Computed values

Ba₂Ge₂Se₅ in Pnma | DD-r2SCANH with spin-orbit coupling | smallest vertical gap relative to the band gap E_g, both from DD-r2SCANH 0.07 eV
CuAlTeS in Cc | DD-r2SCANH with spin-orbit coupling | smallest vertical gap relative to the band gap E_g, both from DD-r2SCANH 0.00 eV
mullite-type Al₄Bi₂O₉ | DD-r2SCANH with spin-orbit coupling | smallest vertical gap relative to the band gap E_g, both from DD-r2SCANH 0.00 eV
CaSn2O3 in Pnma | DD-r2SCANH with spin-orbit coupling | smallest vertical gap relative to the band gap E_g, both from DD-r2SCANH 0.32 eV
BiV3O9 in C2221 | DD-r2SCANH with spin-orbit coupling | smallest vertical gap relative to the band gap E_g, both from DD-r2SCANH 0.07 eV
zeta-Nb₂O₅ | DD-r2SCANH with spin-orbit coupling | smallest vertical gap relative to the band gap E_g, both from DD-r2SCANH 0.16 eV
Ba₃GeO₅ in I4/mcm | DD-r2SCANH with spin-orbit coupling | smallest vertical gap relative to the band gap E_g, both from DD-r2SCANH 0.00 eV
In₂TeS₂ in Cmc2₁ | DD-r2SCANH with spin-orbit coupling | smallest vertical gap relative to the band gap E_g, both from DD-r2SCANH 0.01 eV
InSbSe in Pm | DD-r2SCANH with spin-orbit coupling | smallest vertical gap relative to the band gap E_g, both from DD-r2SCANH 0.31 eV
LaSi₃N₅ in P2₁2₁2₁ | DD-r2SCANH with spin-orbit coupling | smallest vertical gap relative to the band gap E_g, both from DD-r2SCANH 0.07 eV
BiMg₂O₆P in Cmcm | DD-r2SCANH with spin-orbit coupling | smallest vertical gap relative to the band gap E_g, both from DD-r2SCANH 0.00 eV
W₂Ba₃O₉ in R-3m | DD-r2SCANH with spin-orbit coupling | smallest vertical gap relative to the band gap E_g, both from DD-r2SCANH 0.00 eV
MgCdS2 in P-4m2 | DD-r2SCANH with spin-orbit coupling | smallest vertical gap relative to the band gap E_g, both from DD-r2SCANH 0.00 eV
N₂H₈NaInF₆ in Fm-3m | DD-r2SCANH with spin-orbit coupling | smallest vertical gap relative to the band gap E_g, both from DD-r2SCANH 0.04 eV
ordered Cd₀.₈Zn₀.₂Te in I-4 | DD-r2SCANH with spin-orbit coupling | smallest vertical gap relative to the band gap E_g, both from DD-r2SCANH 0.00 eV
Sn₂Ti₃O₁₀ in Cmm2 | DD-r2SCANH with spin-orbit coupling | smallest vertical gap relative to the band gap E_g, both from DD-r2SCANH 0.00 eV
Bi₂SiO₅ in Cmc2₁ | DD-r2SCANH with spin-orbit coupling | smallest vertical gap relative to the band gap E_g, both from DD-r2SCANH 0.07 eV
Li2Nb4O11 in C2/c | DD-r2SCANH with spin-orbit coupling | smallest vertical gap relative to the band gap E_g, both from DD-r2SCANH 0.26 eV
ordered Cd₀.₂Zn₀.₈S in R3m | DD-r2SCANH with spin-orbit coupling | smallest vertical gap relative to the band gap E_g, both from DD-r2SCANH 0.00 eV
GaCd₂LiTe₄ in I-4 | DD-r2SCANH with spin-orbit coupling | smallest vertical gap relative to the band gap E_g, both from DD-r2SCANH 0.00 eV
ordered Mg₀.₆Hg₀.₄Se in Cmc2₁ | DD-r2SCANH with spin-orbit coupling | smallest vertical gap relative to the band gap E_g, both from DD-r2SCANH 0.00 eV
InKTe₂ in I4/mcm | DD-r2SCANH with spin-orbit coupling | smallest vertical gap relative to the band gap E_g, both from DD-r2SCANH 0.38 eV
ordered ZnSe₀.₈S₀.₂ in I-4m2 | DD-r2SCANH with spin-orbit coupling | smallest vertical gap relative to the band gap E_g, both from DD-r2SCANH 0.00 eV
Pd₃Na₂O₄ in Immm | DD-r2SCANH with spin-orbit coupling | smallest vertical gap relative to the band gap E_g, both from DD-r2SCANH 0.00 eV
hexagonal Y₂O₂S | DD-r2SCANH with spin-orbit coupling | smallest vertical gap relative to the band gap E_g, both from DD-r2SCANH 0.24 eV
CdLaCsTe₃ in Cmcm | DD-r2SCANH with spin-orbit coupling | smallest vertical gap relative to the band gap E_g, both from DD-r2SCANH 0.05 eV
Sc₂GeO₅ in C2/c | DD-r2SCANH with spin-orbit coupling | smallest vertical gap relative to the band gap E_g, both from DD-r2SCANH 0.00 eV
Hf₂Sr₃O₇ in Ccce | DD-r2SCANH with spin-orbit coupling | smallest vertical gap relative to the band gap E_g, both from DD-r2SCANH 0.00 eV
CuIn2PS2 in I-4m2 | DD-r2SCANH with spin-orbit coupling | smallest vertical gap relative to the band gap E_g, both from DD-r2SCANH 0.00 eV
Sn₂Be₂AsP₃ in C2 | DD-r2SCANH with spin-orbit coupling | smallest vertical gap relative to the band gap E_g, both from DD-r2SCANH 0.17 eV
CuKTe in P6₃/mmc | DD-r2SCANH with spin-orbit coupling | smallest vertical gap relative to the band gap E_g, both from DD-r2SCANH 0.00 eV
Tl₂GeS₃ in P-1 | DD-r2SCANH with spin-orbit coupling | smallest vertical gap relative to the band gap E_g, both from DD-r2SCANH 0.21 eV